First-principles data

formula, space group, case, theory, remark, result
Zr3Pt2LiZn3, P-62m, -, HISS, -, mean density of states in a window of roughly ±0.2 eV centred on E_F 0.399 states/eV per atom
LaSnSiSb, Pmmm, -, BLYP, doubtful: it includes the strain energy of another functional's geometry, alloy formation enthalpy from the P4/mmm parent compounds LaSn2Sb and LaSi2Sb 12.16 meV per atom
RbCsAgAu3P2, Cm, -, DFT-PBEsol, -, directionally averaged hole effective mass (harmonic mean) 0.268 mₑ; Hill shear modulus 5.48 GPa; Hill-averaged Young's modulus 15.60 GPa; max. Γ phonon freq. (computed cell) 447.3 1/cm; alloy formation enthalpy from the I-4m2 parent compounds RbCsAu4P2 and RbCsAg4P2 -3.617 meV per atom; Poisson's ratio (Voigt–Reuss–Hill average) 0.423
LaCoSi, P4/nmm, in the YCoSi lattice, r2SCAN+SOC, -, mean density of states in a window of roughly ±0.2 eV centred on E_F 0.587 states/eV per atom
MgGaAlSeS2Te, P1, (001) in-plane biaxial strain of -0.8%, hybrid DFT (HSE06), -, "calculated direct gap E_g,dir 3.017 eV; strain-induced change in total energy 0.479 meV per atom; half-trace of the in-plane stress tensor (compression negative) -0.379 GPa"
FeIn3, P42/mnm, -, PET-OMat-S (machine-learned potential), -, lowest Γ-point phonon frequency excluding acoustic modes (imaginary reported as negative) 43.73 1/cm
orthorhombic GeS, -, "uniaxially strained by +1.6% along [001], zero transverse strain", r2SCAN+rVV10, -, "strain-induced change in total energy 0.681 meV per atom; σ (uniaxial, tension positive) 0.633 GPa"
CdHg3Te4, Amm2, +1.8% shear strain between [001] and [100], DFT-PBEsol, -, calculated E_g 0.00 eV